Simulation summary

According to DFT (PBEsol), Bi₂SrS₆ (P-31m) (+2% uniaxial strain along [1-100], other dimensions held) has a density of states N(E) averaged over approximately EF ± 0.2 eV of 0.437 states/eV per atom, a strain energy per atom of 2.139 meV atom⁻¹ and a uniaxial stress σ (positive in tension) of 1.254 GPa.
According to DFT (PBEsol), CrB₄ (Immm) (-1.6% biaxial strain in the (001) plane) has a density of states N(E) averaged over approximately EF ± 0.2 eV of 0.083 states/eV per atom, a strain energy per atom of 8.161 meV atom⁻¹ and a mean in-plane normal stress in the tension-positive convention of -11.72 GPa.